Task: estimate the DD-PBE0 on HSE06 geometries result for the F(i)-Mn(Ga) associate in GaN (gallium nitride) (charge 0, spin 3/2, about Cs symmetry, nucleus: Ga with 4 N at 1.95 to 2.05 Å and 1 F at 2.04 Å, 3.15 Å from the atom with the most spin, mean of 2 alike) (remark: the isotropic part lacks core polarization).
Answer: Fermi contact term for ⁶⁹Ga 13.6 MHz and anisotropic part (A∥ − a_iso)/2 of the ⁶⁹Ga hyperfine interaction 1.49 MHz

Q: What does PBEsol on HSE06 geometries give for the Si(N)-B(Si) associate in beta-silicon nitride (charge +1, spin 1/2, on the N site with 3 Si at a mean 1.73 Å, about C1 symmetry, nucleus: Si with 3 N at 1.70 to 1.73 Å and 1 Si at 2.21 Å, 2.21 Å from the atom with the most spin) (remark: the isotropic part lacks core polarization)?
A: The isotropic ²⁹Si hyperfine parameter A_iso is -24.0 MHz and the anisotropic HF interaction constant b for ²⁹Si (defined by A∥ = a + 2b) is -3.18 MHz.

Task: estimate the RPBE//r²SCAN+rVV10 result for the etch step (*Ge)(*Si)(*SiCl)GeCl + Cl(g) → (*Ge)(*SiCl)GeCl2 + *Si• (Cl• breaking the Ge-Si back bond, from the Ge side) on Si0.5Ge0.5(100)-(2×1), with one Cl on each dimer atom (at a site where one Ge atom starts bonded to Cl at 2.16, Si at 2.41, Si at 2.47, Ge at 2.44 Å, 1.22 nm² cell) (remark: not checked against measurements; its electronic state is in doubt; one random arrangement of the alloy; other bonds change too; without the halogen atom's spin-orbit coupling).
Answer: E(product) − E(separated reactants) -0.60 eV

Task: estimate the HSE06-D3(BJ)//r²SCAN+rVV10 result for the reaction SiH(NMe2)3 → SiH(NMe2)2* + NMe2* (dissociative adsorption) on bare α-quartz SiO2(0001), closed by siloxane bridges (1.44 nm² cell) (remark: r2SCAN+rVV10 missed its lab check on barriers; may be largely strain).
Answer: transition-state energy above the adsorbed reactants 3.65 eV, ETS relative to the separated reactants 3.02 eV and overall reaction barrier, taken as the largest uphill energy difference from any earlier to any later state 3.65 eV

Task: estimate the DD-PBE0 result for one Cl atom replacing one O atom in amorphous In-Ga oxide (In:Ga atomic ratio 1:5) (remark: a learned potential made the glass; not checked against measurements; the sites that gave a value needn't be typical).
Answer: standard deviation over sites of the Fermi level, counted upwards from the conduction band minimum, at which the ion takes two electrons and parts into a neutral O vacancy and a distant ion (charge +1) 0.31 eV

Q: What does r²SCAN ΔSCF give for a Be(Zr) center in monoclinic zirconia (P2_1/c) (charge 0, atom: Be with 3 O at 1.54 to 1.61 Å and 1 Zr at 2.79 Å, part of the defect) (remark: such values missed their lab check, which had only other elements; metastable, as the same atoms form a lower defect)?
A: The ΔEB(Be 1s) relative to Be_Zr (q = -2) is 0.77 eV.

Task: estimate the r²SCAN+rVV10 result for the ligand transfer F* + SiI4 → I* + SiFI3, which hands I to a top Hf atom (originally bonded to 6 F) on HfF4 (100) (1.52 nm² surface cell) (remark: not checked against measurements).
Answer: ΔE_ads before reaction (negative if bound) -0.70 eV, ΔE from separated reactants to adsorbed products, prior to desorption -0.69 eV and ΔE_rxn (separated reactants → separated products, lowest-energy surface configuration found) -0.18 eV

Q: What does LAK on r²SCAN geometries give for an In atom (bonded to 6 O at 2.14 to 2.43 Å) in amorphous In-Ga oxide (In:Ga = 2:1) (defect-free, quenched sample 3) (remark: such values missed their lab check, which had only other elements; a learned potential made the glass)?
A: The C_Q(¹¹⁵In) is 162 MHz.

Task: estimate the r²SCAN on r²SCAN+rVV10 geometries result for a vacuum-separated ZrO2 (100) slab containing 6 cation planes and constructed from the non-centrosymmetric orthorhombic structure (space group Pca2_1) (polar axis along c, 1×2 supercell, clean surfaces, 2 Dy substituting for Zr in the second cation layer, 1 O vacancy, both per 51 Å² supercell) (remark: the same calculation in r2SCAN+rVV10 missed its lab check; the doped film is only metastable; the doped film is only metastable with the dopants in the middle; includes a rearrangement of a face with the dopants in the middle).
Answer: segregation energy of Dy from the film's middle, negative if favorable -0.109 eV per Dy

Task: estimate the HSE06 ΔSCF on r²SCAN+rVV10 geometries result for an O atom (bonded to C and Ti; one of 2 alike) of intact adsorbed Ti(OiPr)4 on amorphous Al2O3 bearing 7.2 OH groups per square nanometer (at a coverage of 0.45/nm²) (remark: its lab check passed, but had no case like this; one small patch, and a learned potential made the glass; the surface is metastable, as it has a lower form; a bond of the surface opens).
Answer: O 1s core-level binding energy (CLBE, from the surface's pre-adsorption vacuum level, aligned to one measured peak) 536.73 eV and EB(O 1s) − EB(substrate O 1s) 0.74 eV

Q: What does r²SCAN give for WC (tungsten carbide) (P-6m2) (structure type WC, equal biaxial tensile strain parallel to (11-20), stress-free along the normal)?
A: The separation of the tungsten–carbon neighbours most extended by the load when biaxially strained by 0% is 2.199 Å, the separation of the tungsten–carbon neighbours most extended by the load when biaxially strained by 0.8% is 2.214 Å, the separation of the tungsten–carbon neighbours most extended by the load when biaxially strained by 2% is 2.238 Å, the separation of the tungsten–carbon neighbours most extended by the load when biaxially strained by 4% is 2.283 Å, the separation of the tungsten–carbon neighbours most extended by the load when biaxially strained by 6% is 2.331 Å and the separation of the tungsten–carbon neighbours most extended by the load when biaxially strained by 8% is 2.386 Å.

Task: estimate the PBEsol on HSE06 geometries result for interstitial O (charge 0; 2.8 Å into the amorphous HfO2 from the interface; nearest its centre are O at 0.0 Å, Hf at 2.1 Å and Hf at 2.2 Å) in a stack of a-HfO2-coated a-In3GaZn2O8 (remark: atoms' shifts narrowly missed their lab check; one small model of the interface; includes a wider rearrangement of the stack; atoms move off their sites).
Answer: initial-state Hf 4f binding energy shift due to the defect, for a single atom 2.1 Å from the defect centre -0.08 eV, defect-induced Hf 4f XPS binding energy shift in the initial-state approximation, averaged over 2 atoms located 2.2 Å from the center of the defect -0.08 eV, initial-state O 1s binding energy shift due to the defect, for a single atom 2.5 Å from the defect centre -0.12 eV, initial-state O 1s binding energy shift due to the defect, for a single atom 2.6 Å from the defect centre 0.01 eV, defect-induced O 1s core-level binding energy shift (initial-state approximation, single atom at 2.7 Å from the defect centre, lower-valued of 2 groups there) -0.14 eV and defect-induced O 1s XPS binding energy shift in the initial-state approximation for the one atom of the higher-valued of 2 types located 2.7 Å from the center of the defect 1.99 eV

Q: What does TASK on r²SCAN geometries give for heavily doped AlSb (F-43m) with 1.56% substitution of Al by Mg ([Mg] = 2.7×10²⁰ cm⁻³) (neutral dopants in a periodic supercell, lattice constants fixed at the undoped r2SCAN+rVV10 values, without SOC) (remark: the same calculation in HSE06 missed its lab check)?
A: The free-hole optical mass m_opt is 0.418 m0 and the ħω_p is 0.940 eV.

Q: What does G0W0@ωB97X-D3(BJ)//ωB97X-D3(BJ) give for gaseous Ga(tBu)3 (name: tris(tert-butyl)gallium) (remark: not checked against measurements)?
A: The IE of occupied level 2, numbered from the top with degenerate levels merged is 11.2 eV, the IE of occupied level 3, numbered from the top with degenerate levels merged is 11.6 eV, the IE of occupied level 4, numbered from the top with degenerate levels merged is 11.7 eV, the IE of occupied level 5, numbered from the top with degenerate levels merged is 12.9 eV, the IE of occupied level 6, numbered from the top with degenerate levels merged is 13.3 eV and the IE of occupied level 7, numbered from the top with degenerate levels merged is 13.6 eV.

Task: estimate the RPBE//rev-vdW-DF2 result for atomic H adsorbed on Rh(211) precovered with 1.7 acac per nm² (1.78 nm² cell, acac: acetylacetonate) (remark: the same calculation in rev-vdW-DF2 missed its lab check on clean surfaces).
Answer: formation energy relative to H2(g) -0.43 eV

Q: What does r²SCAN give for an O atom (bonded to 3 In and 1 Ga; to 4 In without the defect; 2.38 Å from the defect) at an O vacancy (charge 0; the missing O was bonded to 2 Ga and 1 Zn; nearest metals Ga at 1.5 Å, Ga at 1.7 Å, Zn at 2.1 Å, Ga at 3.2 Å and In at 3.5 Å) in a-InGaZnO (In:Ga:Zn = 10:1:1) (remark: not checked against measurements; a learned potential made the glass; it may ionize in a larger cell; with the core hole its sign may differ)?
A: The initial-state O 1s core-level shift (CLS) from the mean O binding energy in the defect-free film is -0.09 eV and the initial-state contribution to the O 1s binding energy shift, referenced to the same atom with no defect present is 0.15 eV.